Computed values

DFT (r2SCAN) gives ZrThGe2O8 (I-4m2) a mean Bader charge (Th) of 2.88 e, a mean Bader charge (Zr) of 2.77 e, a mean Bader charge (Ge) of 2.46 e and a mean Bader charge (O) of -1.32 e.

DFT (r2SCAN) gives Sc4ZnGaAl2 (R-3m) a mean Bader charge (Sc) of 1.34 e, a mean Bader charge (Zn) of -1.13 e, a mean Bader charge (Ga) of -1.50 e and a mean Bader charge (Al) of -1.37 e.

DFT (r2SCAN) predicts that Zr5Co2Bi2 (Cmce) has a mean Bader charge (Zr) of 1.32 e, a mean Bader charge (Co) of -1.98 e and a mean Bader charge (Bi) of -1.33 e.

DFT (r2SCAN) gives CrAuGeS3 (Cmcm) a mean Bader charge (Au) of 0.07 e, a mean Bader charge (Cr) of 1.42 e, a mean Bader charge (Ge) of 0.94 e and a mean Bader charge (S) of -0.81 e.

DFT (r2SCAN) predicts that GaRhTi6 (Amm2) has a mean Bader charge (Ti) of 0.70 e, a mean Bader charge (Rh) of -2.52 e and a mean Bader charge (Ga) of -1.69 e.

r2SCAN+rVV10 gives Hg3(BO3)2 (mercury(II) orthoborate) (R-3c) a mean Bader charge (Hg) of 1.08 e, a mean Bader charge (B) of 2.40 e and a mean Bader charge (O) of -1.34 e.

DFT (r2SCAN) gives Ag4Au7Ge (P-1) a mean Bader charge (Ag) of 0.24 e, a mean Bader charge (Au) of -0.22 e and a mean Bader charge (Ge) of 0.60 e.

r2SCAN+rVV10 gives SnCa2Br6 (R-3m) a mean Bader charge (Ca) of 1.56 e, a mean Bader charge (Sn) of 1.17 e and a mean Bader charge (Br) of -0.72 e.

DFT (r2SCAN) gives Cu4Pt7Pd (P-3m1) a mean Bader charge (Pd) of 0.09 e, a mean Bader charge (Pt) of -0.22 e and a mean Bader charge (Cu) of 0.36 e.

DFT (r2SCAN) predicts that tetragonal barium plumbate (I4/mcm) has a mean Bader charge (Ba) of 1.60 e, a mean Bader charge (Pb) of 2.12 e and a mean Bader charge (O) of -1.24 e.

r2SCAN+rVV10 predicts that PtLa6Se2S3 (C2/m) has a mean Bader charge (La) of 1.58 e, a mean Bader charge (Pt) of -1.92 e, a mean Bader charge (Se) of -1.47 e and a mean Bader charge (S) of -1.54 e.

DFT (r2SCAN) gives CaRuRhP2 (I-4m2) a mean Bader charge (Ca) of 1.40 e, a mean Bader charge (Ru) of -0.17 e, a mean Bader charge (Rh) of -0.36 e and a mean Bader charge (P) of -0.44 e.